Simulation summary

[B2GP-PLYP-D3(BJ)//ωB97X-D3(BJ)] Cl atom elimination from ClCN upon gas-phase electron capture to leave the CN⁻ anion, parent molecule: cyanogen chloride (remark: not checked against measurements): thermochemical threshold energy at 0 K = 0.48 eV
[PBE0-D3(BJ)//ωB97X-D3(BJ)] H⁻ + Ta channel in DEA to gaseous TaH (remark: not checked against measurements; a ground state's spin is unsure; an atom's spin-orbit lowering may be too small): thermochemical threshold energy at 0 K = 1.73 eV
[CCSD(T)//ωB97X-D3(BJ)] electron-attachment-induced cleavage of vapor-phase OCH3 into neutral HCHO and the atomic hydrogen anion, parent molecule: methoxy radical (remark: not checked against measurements): thermochemical threshold energy at 0 K = 0.13 eV
[PBE0-D3(BJ)//ωB97X-D3(BJ)] F atom elimination from WF4Cl2 upon gas-phase electron capture to leave the WF3Cl2⁻ anion (remark: not checked against measurements): thermochemical threshold energy at 0 K = 1.44 eV
[B2GP-PLYP-D3(BJ)//ωB97X-D3(BJ)] the gas-phase ion-pair formation e⁻ + Mo(NtBu)2Br2 → Mo(NtBu)2Br⁺ + Br⁻ + e⁻ (remark: not checked against measurements): thermochemical threshold energy at 0 K = 7.58 eV
[r²SCAN-D4//ωB97X-D3(BJ)] ion-pair production in the gas phase (e + InF3(CO) → InF2(CO)⁺ + F⁻ + e) (remark: not checked against measurements): thermochemical threshold energy at 0 K = 9.53 eV
[PBE0-D3(BJ)//ωB97X-D3(BJ)] ionizing collision of an electron with a free GeF(OH)3 molecule producing Ge(OH)3 + F⁺ + 2e (remark: not checked against measurements): thermochemical threshold energy at 0 K = 22.72 eV
[PBE0-D3(BJ)//ωB97X-D3(BJ)] the gas-phase dissociative electron attachment e⁻ + SiH3Ph → SiH2Ph⁻ + H (remark: not checked against measurements): thermochemical threshold energy at 0 K = 2.22 eV
[CCSD(T)//ωB97X-D3(BJ)] the gas-phase dissociative electron attachment e⁻ + GeO(OH)2 → GeO(OH)⁻ + OH (remark: not checked against measurements): thermochemical threshold energy at 0 K = 0.98 eV
[PBE0-D3(BJ)//ωB97X-D3(BJ)] ionizing collision of an electron with a free CrOCl3 molecule producing CrCl3 + O⁺ + 2e (remark: not checked against measurements): thermochemical threshold energy at 0 K = 17.48 eV
[r²SCAN-D4//ωB97X-D3(BJ)] gas-phase electron-impact dissociative ionization e + Mo(C2H4)(CO)3 → Mo(C2H4)(CO)2⁺ + CO + 2e (remark: not checked against measurements; a ground state's spin is unsure): thermochemical threshold energy at 0 K = 9.45 eV
[PBE0-D3(BJ)//ωB97X-D3(BJ)] electron-impact cracking of SFBr gas to SF⁺ + Br + 2e⁻ (remark: not checked against measurements): thermochemical threshold energy at 0 K = 12.45 eV
[B2GP-PLYP-D3(BJ)//ωB97X-D3(BJ)] electron-impact fragmentation of AsH(SiH3) gas into a rearranged As(SiH3)⁺ cation and the atomic anion H⁻ (remark: not checked against measurements): thermochemical threshold energy at 0 K = 10.60 eV
[B2GP-PLYP-D3(BJ)//ωB97X-D3(BJ)] the gas-phase dissociative electron attachment e⁻ + VCl4 → VCl3 + Cl⁻ (remark: not checked against measurements): thermochemical threshold energy at 0 K = -0.17 eV
[B2GP-PLYP-D3(BJ)//ωB97X-D3(BJ)] process e⁻ + AlCl(NCO) → AlCl + NCO⁻ (dissociative attachment, gas phase) (remark: not checked against measurements): thermochemical threshold energy at 0 K = -0.30 eV
[B2GP-PLYP-D3(BJ)//ωB97X-D3(BJ)] ion-pair dissociation channel e⁻ + PbH3 → PbH2⁺ + H⁻ + e⁻ (gas phase, cation as loosely bound fragments) (remark: not checked against measurements): thermochemical threshold energy at 0 K = 7.28 eV
[r²SCAN-D4//ωB97X-D3(BJ)] gas-phase dissociative ionization e⁻ + AlCl2(OPh) → AlCl(OPh) + Cl⁺ + 2 e⁻ (remark: not checked against measurements): thermochemical threshold energy at 0 K = 17.95 eV
[ωB97M-V//ωB97X-D3(BJ)] ionizing collision of an electron with a free RuCl2(CO)2 molecule producing RuCl(CO)2 + Cl⁺ + 2e (remark: not checked against measurements): thermochemical threshold energy at 0 K = 15.80 eV
[ωB97M-V//ωB97X-D3(BJ)] dissociative (e,2e) ionization of gas-phase CH2FCF2 to CH2F⁺ and neutral CF2, parent molecule: 1,1,2-trifluoroethyl radical (remark: not checked against measurements): thermochemical threshold energy at 0 K = 11.29 eV
[B2GP-PLYP-D3(BJ)//ωB97X-D3(BJ)] ion-pair dissociation of gaseous SbCl into Sb⁺ and Cl⁻ by electron impact (remark: not checked against measurements; an atom's spin-orbit lowering may be too small): thermochemical threshold energy at 0 K = 8.18 eV
[PBE0-D3(BJ)//ωB97X-D3(BJ)] ionizing collision of an electron with a free YOCl molecule producing YO + Cl⁺ + 2e (remark: not checked against measurements): thermochemical threshold energy at 0 K = 17.62 eV
[ωB97M-V//ωB97X-D3(BJ)] gas-phase ion-pair formation e⁻ + GeMe2(NH2) → GeMe2⁺ + NH2⁻ + e⁻ (remark: not checked against measurements): thermochemical threshold energy at 0 K = 9.64 eV
[CCSD(T)//ωB97X-D3(BJ)] electron-impact cracking of AlCl2Br gas to AlClBr⁺ + Cl + 2e⁻ (remark: not checked against measurements): thermochemical threshold energy at 0 K = 12.61 eV
[r²SCAN-D4//ωB97X-D3(BJ)] ion-pair production in the gas phase (e + GeF2 → GeF⁺ + F⁻ + e) (remark: not checked against measurements): thermochemical threshold energy at 0 K = 9.99 eV